DFT results

Calculations on a neutral arsenic-on-nickel antisite defect in cubic AsNiZn [F$\bar{4}$3m, no. 216] (24-atom simulation cell, with respect to the elemental phases) with MACE-MPA-0 (machine-learned potential) yield an E$_{form}$ of 1.59 eV. With optPBE-vdW, we obtain for a (101)-oriented surface of tetragonal Ba$_{2}$Zn [I4/mcm, no. 140] (8.2 Å thick film) (remark: doubtful: it includes the strain energy of another functional's geometry) a specific surface energy of 0.43 J/m2. With MACE-MPA-0+D3(BJ) (machine-learned potential), we obtain for a neutral phosphorus-on-aluminum antisite defect (site 2 of 3) in tetragonal Al$_{3}$NP$_{2}$ [P$\bar{4}$m2, no. 115] (48-atom simulation cell, with respect to the elemental phases) an E$_{form}$ of 1.53 eV. Calculations on tetragonal ordered Hf$_{0.2}$Zr$_{0.8}$C [I4/mmm, no. 139] with r2SCAN+SOC (remark: doubtful: it includes the strain energy of another functional's geometry) yield a formation energy of -1.08 eV per atom. With optB86b-vdW, we obtain for triclinic AgCdLiS$_{2}$Se$_{2}$Si [P1, no. 1] a median optical excitation energy of 5.248 eV and an energy relative to the composition-weighted average of AgLiCdSiS$_{4}$ and AgLiCdSiSe$_{4}$ in their I$\bar{4}$ forms of 1.171 meV per atom. Calculations on an arsenic dopant on a selenium site (next to 1 Cd and 3 Mg) in orthorhombic ordered Mg$_{0.4}$Cd$_{0.6}$S$_{0.2}$Se$_{0.8}$ [Imm2, no. 44] (on 1 of 12 sublattice sites) with HSE12 yield a calculated highest occupied to lowest unoccupied eigenvalue gap of 1.362 eV, a total spin moment m$_{s}$ of the cell of 1 μ_B and a maximum site-projected spin moment of 0.446 μ_B. Calculations on trigonal NO$_{3}$Zr$_{12}$ [P312, no. 149] with vdW-DF3-opt1 yield a near-Fermi-level density of states (DOS, window half-width ≈ 0.4 eV) of 0.639 states/eV per atom and an energy relative to the composition-weighted average of Zr$_{3}$O and Zr$_{3}$N in their P$\bar{3}$1c forms of -1.594 meV per atom. Calculations on a neutral vacant sodium site (site 1 of 3) in rhombohedral F$_{6}$HgNa$_{3}$ [R3, no. 146] (30-atom simulation cell, with respect to the elemental phases) with r2SCAN meta-GGA (remark: doubtful) yield an E$_{form}$ of 6.18 eV. Calculations on substitutional chlorine in 3R graphite (carbon) (on 1 of 50 sublattice sites) with r2SCAN meta-GGA (remark: doubtful: the moment doesn't fit the electron count, so bands are partly filled on this k-mesh) yield a total spin moment m$_{s}$ of the cell of 0.556 μ_B and a maximum site-projected spin moment of 0.046 μ_B. Calculations on a neutral copper-on-rhodium antisite defect (site 1 of 2) in tetragonal CuRh$_{3}$ [I4/mmm, no. 139] (supercell of 32 atoms) with GGA-PBEsol yield a near-Fermi-level density of states (DOS, window half-width ≈ 0.4 eV) of 1.231 states/eV per atom. With GGA-PBEsol, we obtain for Tl4STe [P-1] a modulus of rigidity (Hill average) of 9.87 GPa, a Hill-averaged Young's modulus of 25.68 GPa, a Poisson's ratio from the Hill-averaged bulk and shear moduli of 0.301, a polycrystalline longitudinal elastic wave velocity v$_{l}$ of 2.012 km s⁻¹, a S-wave velocity of the polycrystalline material of 1.073 km s⁻¹ and a Debye temperature Θ$_{D}$ from the average sound velocity of 112.9 K. With HSE12s, we obtain for AgZn3InS5 [P1] a calculated largest eigenvalue gap in the neighborhood of the Fermi level of 2.563 eV and a calculated highest occupied to lowest unoccupied eigenvalue gap of 2.563 eV. Calculations on a two-dimensional (2D) nanosheet of rhombohedral zinc telluride [R$\bar{3}$m, no. 166] (2 ML) with PET-MAD-S 1.6+D3(BJ) (machine-learned potential) yield a cleavage energy E$_{cl}$ of 0.32 J/m2. Calculations on a neutral vacant oxygen site (site 4 of 4) in orthorhombic IrO$_{8}$V$_{2}$W [Imm2, no. 44] (supercell of 36 atoms) with HSE06 hybrid DFT yield a near-Fermi-level density of states (DOS, window half-width ≈ 0.4 eV) of 0.008 states/eV per atom, a total spin moment m$_{s}$ of the cell of 9 μ_B and a maximum site-projected spin moment of 1.540 μ_B. With HSE06 hybrid DFT, we obtain for cubic Fe$_{4}$RhTa [F$\bar{4}$3m, no. 216] a total spin moment m$_{s}$ of the cell of 43.3 μ_B and a maximum site-projected spin moment of 2.882 μ_B. Calculations on a two-dimensional (2D) nanosheet of rhombohedral Se$_{6}$TaTiZr [R3, no. 146] (thickness 1 layer) with HSE06+D3(BJ) (remark: doubtful) yield a near-Fermi-level density of states (DOS, window half-width ≈ 0.2 eV) of 0.365 states/eV per atom. Calculations on the (100) surface of LaPdAuGe2 [P4/nmm] (8.8 Å film) with N12 (remark: doubtful: it includes the strain energy of another functional's geometry) yield a specific surface energy of 1.12 J/m2. Calculations on monoclinic Bi$_{3}$O$_{2}$S$_{4}$Sb [Cm, no. 8] with MACE-MPA-0 (machine-learned potential) (remark: doubtful: it relaxed to a cell whose proportions differ from the given one's by over 8%) yield a Debye temperature Θ$_{D}$ from the average sound velocity of 182.9 K. With r2SCAN meta-GGA, we obtain for a neutral vacant cobalt site in rhombohedral Co$_{6}$S$_{8}$Sr [R$\bar{3}$, no. 148] (supercell of 30 atoms) a mean radial displacement of the defect's first coordination shell (positive outward) of 0.037 angstrom and a maximum host-atom displacement of 0.191 angstrom. Calculations on rhombohedral Ni$_{2}$Si$_{3}$V [R3m, no. 160] with r2SCAN meta-GGA yield a near-Fermi-level density of states (DOS, window half-width ≈ 0.4 eV) of 0.502 states/eV per atom. With r2SCAN meta-GGA, we obtain for TaRh2Al [I4/mmm] an a-axis length of 4.056 angstrom and a cell length c of 7.177 angstrom. With r2SCAN meta-GGA, we obtain for a neutral carbon-on-nitrogen antisite defect in rhombohedral C$_{3}$NTi$_{3}$V [R3m, no. 160] (32-atom simulation cell, with respect to the elemental phases) an E$_{form}$ of 1.79 eV. With r2SCAN meta-GGA, we obtain for a (10$\bar{1}$0)-oriented surface of rhombohedral OZr$_{3}$ [R$\bar{3}$c, no. 167] (6.5 Å thick film) a specific surface energy of 1.91 J/m2. With r2SCAN meta-GGA, we obtain for tetragonal CsCuF$_{3}$ [P4/mbm, no. 127] a formation energy of -2.34 eV per atom. Calculations on a (100)-oriented surface of tetragonal Br$_{2}$K$_{2}$ORb$_{2}$ [I4/mmm, no. 139] (10.3 Å thick film) with DFT-LDA yield a CBM depth below vacuum of 1.40 eV. With GGA-PBEsol, we obtain for Ti3WNi2 [P4/mmm] a bulk modulus K of 179 GPa. Calculations on a (100)-oriented surface of tetragonal Fe$_{2}$Ge$_{2}$Yb [I4/mmm, no. 139] (3.9 Å thick film) with r2SCAN meta-GGA (remark: doubtful: it includes the strain energy of another functional's geometry) yield a specific surface energy of 1.41 J/m2. Calculations on a two-dimensional (2D) nanosheet of orthorhombic MoS$_{2}$Se$_{2}$Ta [Pmc2$_{1}$, no. 26] (thickness 1 layer) with r2SCAN+rVV10 yield a cleavage energy E$_{cl}$ of 0.37 J/m2. Calculations on monoclinic ordered In$_{0.5}$Ga$_{1.5}$Te$_{5}$ [Cm, no. 8] with r2SCAN+D3(BJ) yield a formation energy of -0.28 eV per atom. Calculations on a (001)-oriented surface of monoclinic NiPtZn$_{3}$ [C2/c, no. 15] (8.6 Å thick film) with SG4 yield a calculated bandgap of 0.00 eV. With DFT-LDA, we obtain for trigonal Bi$_{10}$Ge$_{3}$Se$_{2}$Te$_{21}$ [P3, no. 143] (dopants far apart) a calculated highest occupied to lowest unoccupied eigenvalue gap of 0.028 eV. Calculations on a neutral vacant iron site (14-fold site) in tetragonal Fe$_{3}$Ta$_{2}$Ti [P4/mmm, no. 123] (24-atom simulation cell, with respect to the elemental phases) with GGA-PBEsol yield an E$_{form}$ of 1.69 eV.